DFT results

With PBEsol ΔSCF on HSE06 geometries, we obtain for an O atom (bonded to 1 B at 1.36 Å and 1 Si at 1.62 Å with an angle of 130°; bonded to the added B; 5.2 Å into the amorphous SiO2 from the interface) at a Si dangling bond (backed by three O) with B in place of the Si (charge 0; 4.1 Å into the amorphous SiO2 from the interface) in a stack of Si(110) with an overlayer of SiO2 (remark: atoms' shifts narrowly missed their lab check; one small model of the interface) an O 1s binding energy shift relative to the average inside the defect-free amorphous SiO2 of 0.12 eV, an initial-state contribution to the O 1s core-level shift relative to the mean line position inside defect-free amorphous SiO2 of 0.05 eV and an O 1s CLS, screening part (ref. mean line inside defect-free a-SiO2) of 0.07 eV. Calculations on Ta_Hf–Si_Hf in ordered Hf0.5Zr0.5O2 (space group Pc, No. 7) (polar orthorhombic phase, Hf and Zr in alternate (001) planes, charge +1, atom: O with 1 Si at 1.70 Å, 2 Zr at 2.20 to 2.39 Å and 1 Hf at 2.79 Å, 1.7 Å from the defect) with HSE06 ΔSCF on r2SCAN geometries (remark: such values missed their lab check) yield an O 1s core-level shift relative to the same site in the perfect crystal of 0.48 eV and an O 1s XPS chemical shift vs. the mean of all oxygen sites in the defect-free crystal of 0.72 eV. Calculations on an O atom (neighbours Zn at 1.97 Å (which has 4 O), Zn at 2.01 Å (4 O), In at 2.10 Å (5 O), In at 2.34 Å (6 O)) in amorphous InZnO_x (In/Zn = 1/3) (quenched sample no. 5, free of defects) with LAK ΔSCF on r2SCAN geometries (remark: not checked against measurements; a learned potential made the glass) yield an O 1s core-level binding energy shift relative to the O average in the defect-free film of -0.10 eV. With LAK ΔSCF on r2SCAN geometries, we obtain for an O atom (neighbours Ga at 1.84 Å (which has 4 O), In at 2.12 Å (6 O), In at 2.15 Å (5 O); 3.04 Å from the defect) at interstitial H (charge -1; as H on metal; nearest metals In at 1.7 Å, In at 2.7 Å, In at 2.9 Å, In at 3.3 Å and In at 3.4 Å) in amorphous In-Ga oxide (In:Ga = 2:1) (remark: not checked against measurements; a learned potential made the glass; usually not the lowest form at this charge; includes a lasting rearrangement of the glass; without the cell's charged background, about 0.2 eV higher per unit of positive charge) an O 1s core-level binding energy shift relative to the O average in the defect-free film of 0.00 eV. Calculations on an O atom (bonded to 1 Al at 1.71 Å and 1 Hf at 1.95 Å with an angle of 152°; 3.2 Å from the defect's centre; 0.4 Å into the amorphous HfO2 from the interface) at an O vacancy with added F (charge +1; 0.1 Å into the amorphous Al2O3 from the interface) in a stack of a-HfO2-coated a-Al2O3 with HSE06 ΔSCF (remark: atoms' shifts narrowly missed their lab check; one small model of the interface; includes a wider rearrangement of the stack; atoms move off their sites) yield an O 1s BE shift vs. the same atom without the defect of -0.88 eV. Calculations on an O atom (bonded to 1 Si at 1.67 Å and 2 Hf at 2.13 to 2.24 Å; bonded to the added Si; 4.4 Å into the monoclinic HfO2(001) from the electrode's outer plane) at Si on Hf's site (2.9 Å into the monoclinic HfO2(001) from the electrode's outer plane) in a stack of metal-insulator-metal stack (monoclinic HfO2(001), Ti3AlC(001) electrodes) with r2SCAN ΔSCF (remark: atoms' shifts narrowly missed their lab check; one small model of the interface; the stack's own moments are left out; the shift's zero is unsure by a few tenths of an eV) yield a ΔEB(O 1s) with respect to the mean EB 3 to 5.5 Å from the metal in monoclinic HfO2(001) without the defect of 0.90 eV. With PBEsol ΔSCF on HSE06 geometries, we obtain for an O atom (bonded to 2 Si at 1.58 to 1.59 Å with an angle of 161°; 4.7 Å from the defect's centre; 4.9 Å into the amorphous SiO2 from the interface) at an O vacancy (charge 0; 2.0 Å into the amorphous SiO2 from the interface) in a stack of SiO2 film on (11-20)-oriented 4H-SiC (remark: atoms' shifts narrowly missed their lab check; one small model of the interface) an O 1s BE shift vs. the same atom without the defect of 0.02 eV, an O 1s binding-energy shift excluding final-state screening, vs. the same atom with no defect of 0.01 eV and a contribution of final-state screening to the oxygen 1s XPS shift compared with the same atom without the defect of 0.01 eV. Calculations on F on O's site next to Ga on Mg's site in MgO (space group Fm-3m) (charge 0, atom: O with 1 Ga at 2.10 Å and 5 Mg at 2.11 to 2.14 Å, 2.1 Å from the defect) with PBEsol ΔSCF on r2SCAN geometries (remark: such values missed their lab check) yield an O 1s binding energy shift with respect to the pristine bulk of -0.03 eV. With PBEsol ΔSCF on r2SCAN geometries, we obtain for substitutional vanadium on the La site in hexagonal lanthanum oxide (charge +2, atom: O with 1 V at 1.72 Å and 3 La at 2.68 to 2.95 Å, 1.7 Å from the defect) (remark: such values missed their lab check) an O 1s core-level shift relative to the same site in the perfect crystal of 1.53 eV and an O 1s XPS chemical shift vs. the mean of all oxygen sites in the defect-free crystal of 1.66 eV. Calculations on an O atom (neighbours Ga at 1.89 Å (which has 5 O), Ga at 1.91 Å (5 O), Zn at 2.09 Å (4 O), Zn at 2.32 Å (5 O); 3.71 Å from the defect) at an O vacancy (charge +2; the missing O was bonded to 1 Ga and 3 Zn; nearest metals Ga at 2.1 Å, Zn at 2.7 Å, Zn at 2.8 Å, Zn at 2.9 Å and Ga at 3.2 Å) in amorphous GaZnO_x (Ga/Zn = 1/1) with LAK ΔSCF on r2SCAN geometries (remark: not checked against measurements; a learned potential made the glass; includes a lasting rearrangement of the glass; without the cell's charged background, about 0.2 eV higher per unit of positive charge) yield an O 1s core-level binding energy shift relative to the O average in the defect-free film of 0.00 eV. Calculations on an O atom (neighbours Zn at 1.96 Å (which has 4 O), Zn at 2.00 Å (4 O), Zn at 2.05 Å (4 O), Zn at 2.19 Å (4 O), In at 2.60 Å (6 O)) in amorphous multicomponent oxide with In, Ga and Zn cations in a mole ratio of 1:3:6 (quenched sample no. 5, free of defects) with HSE06 ΔSCF on r2SCAN geometries (remark: not checked against measurements; a learned potential made the glass) yield an O 1s core-level binding energy shift relative to the O average in the defect-free film of 0.13 eV. Calculations on Zr on Y's site next to Zr on Y's site in cubic Y2O3 (space group Ia-3) (charge 0, on the Y site with 6 O at 2.25 to 2.33 Å, atom: O with 2 Zr at 2.15 Å and 2 Y at 2.26 to 2.33 Å, 2.2 Å from the defect) with HSE06 ΔSCF on r2SCAN geometries (remark: such values missed their lab check) yield an O 1s binding energy shift with respect to the pristine bulk of 0.39 eV. With r2SCAN ΔSCF on r2SCAN+rVV10 geometries, we obtain for an O atom (in C4H10AlO; bonded to C and Al; accepting an H bond from N) of the adsorbed product of the step N-H* + AlMe2(OiPr) → N-AlMe(OiPr)* + CH4 on (101) facet of SiO2 in the α-cristobalite phase capped with 4.9 NH2 per nm² (surface concentration Γ = 0.61 nm⁻²) (remark: not checked against measurements; one of several forms of this termination; the surface is metastable, as it has a lower form; the product may have lower forms) an O 1s core-level shift with respect to O bound to C and Al in gaseous dimethylaluminum isopropoxide of -1.74 eV, an initial-state part of the O 1s shift (relative to O bonded to C and Al in gaseous AlMe2(OiPr)) of -1.09 eV and a final-state (screening) part of the O 1s shift (relative to O bonded to C and Al in gaseous AlMe2(OiPr)) of -0.65 eV. With PBEsol ΔSCF on r2SCAN+rVV10 geometries, we obtain for an O atom (in HO2; bonded to O, and to 2 In of the surface) of reacted H2O2 (split into HO2 (on In) and H (on O)) on clean (111) facet of bixbyite-structured In2O3 (surface concentration Γ = 0.56 nm⁻²) (remark: not checked against measurements; other products may be lower; less sure, as electrons probably drifted into a level that the hole pulls down) a BE(O 1s) − BE(O 1s of O bonded to H and O in gaseous H2O2) of -3.66 eV. Calculations on an O atom (neighbours Zn at 1.98 Å (which has 4 O), In at 2.03 Å (6 O), In at 2.06 Å (5 O)) in amorphous multicomponent oxide with In, Ga and Zn cations in a mole ratio of 5:1:6 (quenched sample no. 5, free of defects) with LAK ΔSCF on r2SCAN geometries (remark: not checked against measurements; a learned potential made the glass) yield an O 1s core-level binding energy shift relative to the O average in the defect-free film of -0.53 eV. With r2SCAN ΔSCF on HSE06 geometries, we obtain for an O atom (bonded to 1 Si at 1.69 Å and 2 Hf at 2.13 to 2.19 Å; 5.4 Å from the defect's centre; 3.1 Å into the amorphous HfSiO4 from the interface) at an O vacancy (charge 0; 2.8 Å into the amorphous HfSiO4 from the interface) in a stack of Si(001) with an overlayer of HfSiO4 (remark: atoms' shifts narrowly missed their lab check; one small model of the interface; includes a wider rearrangement of the stack; atoms move off their sites) an O 1s binding energy shift relative to the average inside the defect-free amorphous HfSiO4 of 0.47 eV. With r2SCAN ΔSCF, we obtain for Ga_Ge–As_Ge in rutile germanium dioxide (space group P4_2/mnm, No. 136) (charge 0, atom: O with 1 As at 1.80 Å, 1 Ge at 1.92 Å and 1 Ga at 1.97 Å, 1.8 Å from the defect) (remark: such values missed their lab check) an O 1s binding energy shift with respect to the pristine bulk of 0.06 eV, an initial-state term of ΔEB(O 1s) (defective minus perfect crystal) of 0.08 eV and a core-hole screening component of the oxygen 1s XPS chemical shift vs. the defect-free crystal of -0.02 eV. With HSE06 ΔSCF on r2SCAN geometries, we obtain for the O atom (of those within 4 Å) whose 1s level changes most at an O vacancy holding two H (charge 0) in amorphous multicomponent oxide with In, Ga and Zn cations in a mole ratio of 3:1:2 (remark: not checked against measurements; a learned potential made the glass; some sites include a lasting rearrangement of the glass) an O 1s XPS binding-energy shift from the element's mean in the defect-free film (8-site average) of -0.11 eV, an O 1s binding energy minus its mean over O atoms in the defect-free film, lowest of 8 sites of -0.66 eV, a ΔBE(O 1s) relative to the O mean in the defect-free film (max of 8 sites) of 0.48 eV and an O 1s XPS BE shift variability between sites (1 SD, n = 8) of 0.41 eV. Calculations on an O atom (neighbours Ga at 1.83 Å (which has 3 O), Ga at 1.84 Å (4 O), Zn at 2.05 Å (4 O); 2.84 Å from the defect) at interstitial H (charge -1; as H on metal; nearest metals Ga at 1.6 Å, Zn at 2.1 Å, Zn at 2.8 Å, Ga at 2.9 Å and Zn at 3.5 Å) in amorphous GaZnO_x (Ga/Zn = 2/1) with HSE06 ΔSCF on r2SCAN geometries (remark: not checked against measurements; a learned potential made the glass; usually not the lowest form at this charge; includes a lasting rearrangement of the glass; without the cell's charged background, about 0.2 eV higher per unit of positive charge) yield an O 1s core-level binding energy shift relative to the O average in the defect-free film of -0.35 eV. Calculations on an O atom (bonded to 2 Ga at 1.89 to 1.96 Å, 1 In at 2.14 Å and 1 Zn at 2.22 Å; 3.6 Å from the defect's centre; 2.6 Å into the amorphous InGa3Zn2O8 from the interface) at an O vacancy with 2 N in place of 2 O beside it (charge +6; 0.5 Å into the amorphous InGa3Zn2O8 from the interface) in a stack of a-HfO2-coated a-InGa3Zn2O8 with r2SCAN ΔSCF on HSE06 geometries (remark: atoms' shifts narrowly missed their lab check; one small model of the interface; includes a wider rearrangement of the stack; an unsure alignment; atoms move off their sites; the defect has rebonded away from its first site) yield an O 1s BE shift vs. the same atom without the defect of 1.74 eV. With r2SCAN ΔSCF, we obtain for an O atom (neighbours Zn at 1.86 Å (which has 3 O), Zn at 1.95 Å (4 O), Zn at 1.96 Å (4 O), Zn at 2.08 Å (4 O)) in amorphous GaZnO_x (Ga/Zn = 1/2) (quenched sample no. 6, free of defects) (remark: not checked against measurements; a learned potential made the glass) an O 1s core-level binding energy shift relative to the O average in the defect-free film of -0.19 eV. Calculations on an O atom (bonded to 1 H at 0.97 Å and 2 Hf at 2.10 to 2.17 Å; bonded to the added H; 1.1 Å into the amorphous HfO2 from the interface) at Cl on S's site with added H (charge +1; spin moment 1 μB; 0.6 Å into the monolayer MoS2 from the interface) in a stack of amorphous HfO2 on monolayer MoS2 with HSE06 ΔSCF on HSE06+D3(BJ) geometries (remark: atoms' shifts narrowly missed their lab check; one small model of the interface; the mean of any spin-split line) yield an O 1s BE shift vs. the same atom without the defect of 2.70 eV. Calculations on an O atom (in C10H14IrO4; bonded to C and Ir; one of 3 alike) of the adsorbed product of the step O-H* + Ir(acac)3 → O-Ir(acac)2* + Hacac on HfO2(-111) (monoclinic, hydroxylated, 2.3 terminal OH nm⁻² + 2.3 bridging OH nm⁻²) (surface concentration Γ = 0.76 nm⁻²) with r2SCAN ΔSCF on r2SCAN+rVV10 geometries (remark: not checked against measurements; the product may have lower forms) yield a core-level O 1s binding-energy shift (relative to O bonded to C and Ir in gaseous Ir(acac)3) of 0.29 eV, an initial-state part of the O 1s shift (relative to O bonded to C and Ir in gaseous Ir(acac)3) of 1.14 eV and a final-state (screening) part of the O 1s shift (relative to O bonded to C and Ir in gaseous Ir(acac)3) of -0.85 eV. With HSE06 ΔSCF on r2SCAN geometries, we obtain for an O atom (of a hydroxyl; neighbours Zn at 2.10 Å (which has 4 O), In at 2.25 Å (5 O), In at 2.28 Å (6 O); H at 0.973 Å; 0.97 Å from the defect) at interstitial H (charge -1; as a hydroxyl; nearest metals Zn at 2.3 Å, In at 2.6 Å, In at 2.6 Å, Zn at 2.9 Å and In at 3.0 Å) in amorphous In-Ga-Zn oxide (In:Ga:Zn = 4:1:1) (remark: a learned potential made the glass; it may ionize in a larger cell; metals trap two of the electrons, and in HSE06 such forms are almost never as stable as charge +1; without the cell's charged background, about 0.2 eV higher per unit of positive charge) an O 1s core-level binding energy shift relative to the O average in the defect-free film of 1.54 eV.